Simulation summary

| formula | symmetry | system | method | lowest optical phonon at the zone centre (negative if imaginary) [cm⁻¹] |
|---|---|---|---|---|
| TiIrCu | I4mm, tetragonal | - | PBEsol | 166.9 |
| In5Ga2P5As2 | R3m, rhombohedral | at 3 GPa | r²SCAN | 30.19 |
| ZnAc2O4 | I4/mmm | - | MACE-MPA-0 (machine-learned potential) | 28.17 |
| Sn2GeSi | C2, monoclinic | - | GFN1-xTB (tight binding) | 21.53 |